Computed values

CoNiSi4 (11-20) in R-3m, slab thickness = 7.6 Å; DFT-LDA (remark: doubtful); density of states within about 0.2 eV of the Fermi level 0.383 states/eV per atom
Cu3Sn (0001) in P63/mmc, slab thickness = 8.4 Å; BLYP; density of states within about 0.2 eV of the Fermi level 0.283 states/eV per atom
MgZr3 (111) in Pm-3m, slab thickness = 10.2 Å; GGA-PBEsol; density of states within about 0.2 eV of the Fermi level 1.260 states/eV per atom
Al2Co2Ga in P3m1; GGA-PBEsol; density of states within about 0.2 eV of the Fermi level 0.800 states/eV per atom
Cu3Au-type Pt3Zn (111), slab thickness = 6.7 Å; GGA-PBEsol; density of states within about 0.2 eV of the Fermi level 0.988 states/eV per atom
GeMnSn (100) in P4/nmm, slab thickness = 6.5 Å; GGA-PBE (remark: not the ground state); density of states within about 0.2 eV of the Fermi level 0.643 states/eV per atom; spin polarisation near the Fermi level -25.35 %; largest spin moment on one atom 2.688 μB
InNi2Sb (100) in Pmn21, slab thickness = 3.8 Å; GGA-PBE; density of states within about 0.2 eV of the Fermi level 0.725 states/eV per atom
NNb, (10-10) thin film, about 8 Å thick, with hafnium in place of the outermost niobium; GGA-PBE; density of states within about 0.2 eV of the Fermi level 0.407 states/eV per atom
Al5In2 (100) in C2/m, slab thickness = 13.4 Å; DFT-LDA (remark: doubtful); density of states within about 0.2 eV of the Fermi level 0.425 states/eV per atom
full-Heusler Co2FeSi (110), slab thickness = 5.9 Å; GGA-PBEsol; density of states within about 0.2 eV of the Fermi level 0.761 states/eV per atom; spin polarisation near the Fermi level -23.44 %; largest spin moment on one atom 2.851 μB
NbSi4Ti (110) in F222, slab thickness = 4.2 Å; DFT-LDA; density of states within about 0.2 eV of the Fermi level 0.767 states/eV per atom
Al2Ru, (10-10) thin film, around 15 Å thick, {211} surface in the parent cubic setting, substitutional Ge on the outermost Al sites; r²SCAN; density of states within about 0.2 eV of the Fermi level 0.562 states/eV per atom
TiNb2N3 in Cmcm, (010) surface, 22.9 Å film; vdW-DF-C09; density of states within about 0.2 eV of the Fermi level 0.409 states/eV per atom
TiW6 (110) in C2/m, slab thickness = 4.3 Å; GGA-PBEsol; density of states within about 0.2 eV of the Fermi level 1.063 states/eV per atom
Al3Cu2 (0001) in P-3m1, slab thickness = 10.1 Å; GGA-PBE (remark: doubtful: the k-mesh, or the interpolation on it, may be too coarse); density of states within about 0.2 eV of the Fermi level 0.429 states/eV per atom
CMo in P63/mmc; GGA-PBE; density of states within about 0.2 eV of the Fermi level 0.394 states/eV per atom
As2BaCu2 (101) in I4/mmm, slab thickness = 3.9 Å; GGA-PBEsol; density of states within about 0.2 eV of the Fermi level 0.344 states/eV per atom
Mo3W (0001) in R-3m, slab thickness = 3.7 Å; GGA-PBE; density of states within about 0.2 eV of the Fermi level 1.454 states/eV per atom
IrLi (11-20) in P-6m2, slab thickness = 5.3 Å; RPBE; density of states within about 0.2 eV of the Fermi level 0.739 states/eV per atom
SSe3SnTi in Pm, two-dimensional (2D) nanosheet, 2-layer stack; GGA-PBE; density of states within about 0.2 eV of the Fermi level 0.217 states/eV per atom
CdIn2, (001) thin film, around 8 Å thick, {111} surface in the parent cubic setting, substitutional Ga on the outermost In sites; LDA (VWN)+SOC (remark: doubtful: the k-mesh, or the interpolation on it, may be too coarse); density of states within about 0.2 eV of the Fermi level 0.730 states/eV per atom
NbO4Ti, (010) thin film, ~10 Å thick ({110} of the parent tetragonal lattice), outermost O replaced by Se; DFT-LDA; density of states within about 0.2 eV of the Fermi level 0.610 states/eV per atom
Ca3Sr (111) in Pm-3m, slab thickness = 12.9 Å; r²SCAN+D4 (remark: doubtful); density of states within about 0.2 eV of the Fermi level 1.343 states/eV per atom
Pt2SnSi in Pmn21, (100) surface, 7.2 Å film; r²SCAN (remark: doubtful); density of states within about 0.2 eV of the Fermi level 0.350 states/eV per atom